First-principles data

Formula; Space group; System; Method; Result
simple cubic Ge; -; (001) surface plane, 10.8 Å film; RPBE; density of states within about 0.2 eV of the Fermi level 0.491 states/eV per atom
Al2 B1 In2 P5; Cm; (010) surface plane, 7.7 Å film; HSE06@PBE; calculated smallest direct gap 2.058 eV